At the PBEsol level, A15 Ti$_{3}$Au (remark: doubtful: the average over energy may be far from the value at the Fermi level itself, and can even change the other way) shows a density of states within about 0.2 eV of the Fermi level of 0.963 states/eV per atom.